Computed values

formula, symmetry, case, functional, remark, result
CaCoGa4, Pmma, "(001) surface, 13.5 Å film", SG4, -, calculated E_gap 0.00 eV
zirconium palladium telluride (Zr6PdTe2), #157, "neutral point defect V_Zr (11-fold site), 27-atom cell, chemical potentials of the pure elements", r²SCAN+SOC, doubtful: it includes the strain energy of another functional's geometry, energy of formation 1.82 eV
Sc6Au5Ga intermetallic, #65, "(010)-oriented surface, 14.3-Å-thick slab", HISS, -, vacuum work function 3.84 eV
zirconium platinum silicide (Zr3Pt4Si4), #71, -, DFT-PBEsol, -, V/N 16.0 Å3/atom